Calculated properties

[r2SCAN on HSE06 geometries] 2H-AlN, interstitial hydrogen next to a germanium-on-aluminum substitution (H_i–Ge_Al), charge -1, spin 1/2, about Cs symmetry, nucleus: N with 3 Al at 1.84 Å, 2.3 Å from the atom with the most spin (remark: this charge is never the stable one; in a test radical the isotropic part was over 25% off the all-electron value): ¹⁴N isotropic hyperfine coupling constant = 77.6 MHz, ¹⁴N anisotropic hyperfine constant b (A∥ = a + 2b) = 7.50 MHz